Calculated properties

At the transition-state theory on r2SCAN+rVV10 level, the reaction O-H* + Ge2H6 → O-GeH3* + GeH4 on a-HfO2 slab with 6.7 surface OH per nm² (10 Pa gas pressure, 1.19 nm² cell) (remark: this method missed its lab check on sticking probabilities; a higher saddle may lie on the way; an approximate top, which may be no true saddle; one patch of a glass that a learned potential made) shows a Arrhenius activation energy of the reaction from the adsorbed state (250 °C) of 1.01 eV, a log10 of the prefactor of the reaction from the adsorbed state in s⁻¹ (250 °C) of 10.9, a log10 of the rate constant of the reaction from the adsorbed state in s⁻¹ (250 °C) of 1.1, a log10 of the reverse rate constant in s⁻¹ (250 °C) of 2.3 and a log10 of the reaction probability per collision (250 °C) of -9.3.
At the transition-state theory on rev-vdW-DF2//r2SCAN+rVV10 level, tricarbonyl(trimethylenemethane)ruthenium adsorbed on a full inhibitor layer of butanethiol (bound by BuSH + OH* → C4H9S* + H2O; 4.1 per nm²), less one molecule per cell, on OH-terminated a-MoO3 (4.1 OH/nm²) as a model for molybdenum native oxide (surface cell area 1.46 nm²) (remark: not checked against measurements; one patch of a glass that a learned potential made; with estimated vibrations) shows a Arrhenius activation energy of molecular desorption (250 °C) of 0.59 eV, a log10 of the rate constant of molecular desorption in s⁻¹ (150 °C) of 10.6, a log10 of the rate constant of molecular desorption in s⁻¹ (250 °C) of 11.9 and a log10 of the rate constant of molecular desorption in s⁻¹ (350 °C) of 12.8.
At the HSE06-D3(BJ)//r2SCAN+rVV10 level, MoCl5 adsorbed on a full inhibitor layer of ethanol (bound by EtOH + OH* → C2H5O* + H2O; 3.4 per nm²), less one molecule per cell, on amorphous WO3 with 4.1 OH/nm² (model of the native oxide on W) (surface cell area 1.46 nm²) (remark: not checked against measurements; one patch of a glass that a learned potential made) shows a molecular adsorption energy (negative if bound) of -1.14 eV.
At the transition-state theory on optB88-vdW//r2SCAN+rVV10 level, methoxo(methyl)bis(methylcyclopentadienyl)hafnium adsorbed on α-cristobalite SiO2(101) with 4.9 NH2 per nm² (1.63 nm² cell) (remark: not checked against measurements; the slab has a lower form; the surface is metastable, as it has a lower form) shows a Arrhenius activation energy of molecular desorption (250 °C) of 1.04 eV, a log10 of the rate constant of molecular desorption in s⁻¹ (150 °C) of 6.2, a log10 of the rate constant of molecular desorption in s⁻¹ (250 °C) of 8.6, a log10 of the rate constant of molecular desorption in s⁻¹ (350 °C) of 10.2 and a log10 of the rate constant of molecular desorption in s⁻¹ (450 °C) of 11.3.
At the r2SCAN+rVV10 level, a full inhibitor layer of p-toluidine (bound by toluidine → C7H8N* + ½ H2) on bare TiN(100) slab (inhibitor coverage 5.6 nm⁻² (molecules), 1.78 nm² cell) shows a diameter of the widest opening once the most weakly held molecule is removed of 1.4 Å, a fraction of the surface covered by the molecules' van der Waals spheres of 1, a diameter of the widest opening of 0.0 Å and a mean height of the molecules' top atoms above the surface of 7.7 Å.
According to r2SCAN+rVV10, the reaction O-H* + MoCl5 → O-MoCl4* + HCl at a full inhibitor layer of benzoic acid (bound by PhCOOH + OH* → C7H5O2* + H2O; 4.5 per nm²) on amorphous Al2O3 with 7.2 OH per nm² (1.11 nm² cell) (remark: not checked against measurements; from a constrained structure, not a true saddle; one patch of a glass that a learned potential made; the slab has a lower form) has a transition-state energy (relative to the separated reactants) of 4.06 eV, an activation barrier (from the adsorbed state) of 4.60 eV and a shift of the transition-state energy by the inhibitor (inhibited less uninhibited surface, each at its best site) of 5.38 eV.
At the r2SCAN+rVV10 level, the reaction Ge-H* + Si2H6 → Ge-SiH2(SiH3)* + H2 on H-terminated Ge(100)-(2×1), one H per surface dimer atom (surface cell area 1.28 nm²) (remark: this method missed its lab check on barriers; other bonds change too) shows an activation barrier (from the adsorbed state) of 1.83 eV and a transition-state energy (relative to the separated reactants) of 1.46 eV.
According to transition-state theory on optB88-vdW//r2SCAN+rVV10, the reaction SiH3(NiPr2) → SiH2(NiPr2)* + H* (SiH3(NiPr2) = (diisopropylamino)silane) at a full inhibitor layer of butanethiol (bound by BuSH → C4H9S* + ½ H2; 6.1 per nm²), less one molecule per cell, on bare W(110) (1.48 nm² cell, gas at 10 Pa) (remark: not checked against measurements; assumes that the H is carried off; from a constrained structure, not a true saddle; the reference layer relaxed to a lower form; the top may be a constrained point on the way into the layer; with estimated vibrations) has a log10 of the net rate per site in s⁻¹, ignoring competing reactions (150 °C) of -8.3, a log10 of the net rate per site in s⁻¹, ignoring competing reactions (250 °C) of -7.0 and a log10 of the net rate per site in s⁻¹, ignoring competing reactions (350 °C) of -6.1.
According to transition-state theory on r2SCAN+rVV10, the reaction [CH3O3S]* + Ru(tmm)(CO)3 → [CH3O3S]Ru(tmm)(CO)2* + CO (Ru(tmm)(CO)3 = tricarbonyl(trimethylenemethane)ruthenium) at a full inhibitor layer of methanesulfonic acid (bound by MeSO3H → CH3SO3* + ½ H2; 5.4 per nm²) on bare Cu(111) (1.48 nm² cell, gas at 10 Pa) (remark: not checked against measurements; an unconfirmed saddle; the reference layer relaxed to a lower form; with estimated vibrations) has a log10 of the prefactor of the reaction from the adsorbed state in s⁻¹ (250 °C) of 12.6, a log10 of the rate constant of the reaction from the adsorbed state in s⁻¹ (250 °C) of -5.8 and a log10 of the reaction probability per collision (250 °C) of -19.6.
According to optB88-vdW//r2SCAN+rVV10, the reaction [C4H7O]* + Hf(NMe2)4 → NMe2* + [C4H7O]Hf(NMe2)3* (Hf(NMe2)4 = tetrakis(dimethylamido)hafnium) at a full inhibitor layer of butanal (bound by butanal → C4H7O* + ½ H2; 5.4 per nm²), less one molecule per cell, on bare Pt(111) surface (surface cell area 1.67 nm²) (remark: not checked against measurements; from a constrained structure, not a true saddle; the reference layer relaxed to a lower form) has a transition-state energy (relative to the separated reactants) of 0.76 eV and an activation barrier (from the adsorbed state) of 1.69 eV.
According to r2SCAN+rVV10, bis(cyclopentadienyl)dimethylhafnium adsorbed on a full inhibitor layer of 3-hexyne (bound by hexyne → C6H9* + ½ H2; 3.2 per nm²), less one molecule per cell, on bare Ru(0001) surface (surface cell area 1.57 nm²) (remark: not checked against measurements) has a molecular adsorption energy (negative if bound) of -0.60 eV.
At the transition-state theory on r2SCAN+rVV10 level, the reaction [C8H17O3P]H* + MoCl5 → [C8H17O3P]MoCl4* + HCl at a full inhibitor layer of octylphosphonic acid (bound by OctPO3H2 → PC8H18O3* + ½ H2; 5.9 per nm²), less one molecule per cell, on bare Mo(110) surface (10 Pa gas pressure, 1.54 nm² cell) (remark: not checked against measurements; a higher saddle may lie on the way; each molecule is taken to wait as the bound ion; from a constrained structure, not a true saddle; the reference layer relaxed to a lower form; with estimated vibrations) shows a log10 of the reaction probability per collision (400 °C) of -2.4.
According to optB88-vdW//r2SCAN+rVV10, the reaction Ru(EtCp)* + H2 → RuH* + EtCpH on hydroxylated monoclinic ZrO2(-111), with 4.5 bridging OH per nm², carrying the product of O-H* + Ru(EtCp)(NC4H4) → O-Ru(EtCp)* + pyrrole (1.33 nm² cell) (remark: not checked against measurements; the precursor's own reaction is doubtful) has a reaction energy (from the separated reactants to the separated products) of 3.06 eV.
According to transition-state theory on rev-vdW-DF2//r2SCAN+rVV10, triisobutylaluminium adsorbed on amorphous Si3N4 surface with 4.3 NH2 nm⁻² and 4.3 NH nm⁻² (10 Pa gas pressure, 2.33 nm² cell) (remark: not checked against measurements; one patch of a glass that a learned potential made; the slab has a lower form) has a log10 of the equilibrium fractional coverage by the intact molecule, ignoring reactions (250 °C) of -0.1.